First-principles data

aqueous cleavage of the Sn-O bond of Sn(CH3)2(OH)-OSn(OH)2CH3 (a cluster model of a tin-oxo resist) by water, +3 explicit H2O, pure H2O, hydrolysis | ωB97M-V/SMD//B3LYP-D4 (remark: this method missed its lab check; includes the metal's uptake of water; the metal may hold too few waters; forms with a further bridge, which can be much lower, were left out) | E_el(reactant complex) − E_el(separated reactants): -67.8 kJ/mol | E_el(product complex) − E_el(separated reactants): -54.0 kJ/mol
amorphous indium-zinc oxide (1:5 In:Zn), O atom (bonded to 1 In and 2 Zn; to 2 In and 2 Zn without the defect; 2.03 Å from the defect) at an O vacancy (charge +2; the missing O was bonded to 2 In and 2 Zn; nearest metals In at 2.4 Å, In at 2.5 Å, Zn at 2.6 Å, Zn at 2.6 Å and Zn at 3.4 Å) | DFT (r2SCAN) (remark: such values missed their lab check; a learned potential made the glass) | oxygen-17 quadrupolar coupling C_Q: -3.06 MHz | quadrupole asymmetry parameter η: 0.41
P adatom on Ru(10-10) | DFT-PBEsol (remark: the same calculation in r2SCAN+rVV10 missed its lab check on barriers) | minimum activation energy for surface diffusion by hopping: 0.680 eV | E_a for hopping along the second-fastest diffusion direction: 1.246 eV
Si(OH)F-Si bond along an edge of a ten-atom silicon cage with H caps, as on Si(100), under aqueous H2O2/F⁻ oxidation, 3 extra explicit H2O, preassociated etchant at 1 mol/L, multistep oxidation | ωB97M-V/SMD//B3LYP-D4 (remark: this method missed its lab check) | gas-phase electronic component of the free-energy barrier at 25 °C: -116.8 kJ/mol | ΔΔG‡_solv (continuum model, 25 °C): 102.9 kJ/mol | contribution of the zero-point energy change to the free energy of activation at 25 °C: -2.4 kJ/mol | ΔH‡_thermal (25 °C, excl. ZPE): 0.0 kJ/mol | entropic contribution (−TΔS‡) to the Gibbs free energy of activation at 25 °C: 55.8 kJ/mol